Calculated properties

FrNdSe2 in R-3m by r²SCAN+rVV10 => electron mass (in the ab plane) 0.44 m_e, electron mass (along c) 0.59 m_e
C14H16N2O6Zn in P21/c by r²SCAN+rVV10 => electron mass (at 10° from [101]) 12 m_e, electron mass (along b) 29 m_e, electron mass (at 4° from [10−1]) 49 m_e
TlReF6 in R-3m by DFT-r2SCAN => electron mass (in the ab plane) 9.8 m_e, electron mass (along c) 11 m_e
BaTe3O8 in C2/c by DFT-r2SCAN => electron mass (at 9° from the normal to the bc plane) 0.43 m_e, electron mass (at 9° from c) 1.1 m_e, electron mass (along b) 1.4 m_e